DFT results

1. low-density amorphous InGaZnO<sub>4</sub> (5.24 g/cm³), O atom (neighbours Ga at 1.94 Å (which has 3 O), Zn at 1.95 Å (4 O), In at 2.04 Å (5 O); 2.61 Å from the defect) at an O vacancy holding one H (charge -1; as H on metal; the missing O was bonded to 2 Ga and 1 Zn; nearest metals Ga at 1.4 Å, Ga at 1.4 Å, Zn at 1.9 Å, Ga at 3.8 Å and In at 3.8 Å): r²SCAN (remark: not checked against measurements; a learned potential made the glass; metals trap two of the electrons, and in HSE06 such forms are almost never as stable as charge +1; without the cell's charged background, about 0.2 eV higher per unit of positive charge; with the core hole its sign may differ) initial-state O 1s binding energy relative to the average for oxygen in the defect-free film -0.27 eV, O 1s binding energy shift in the initial-state approximation, relative to the same atom without the defect -0.27 eV